Computed values

r2SCAN meta-GGA gives Hf at the Σ5 (001) twist grain boundary in bcc Mo (Mo-site substitution at the loosest site, GB area per solute 0.99 nm²) (remark: this method missed its lab check) an E_seg vs. substitutional solute in bulk Mo (E_seg < 0: segregation favored) of -0.47 eV.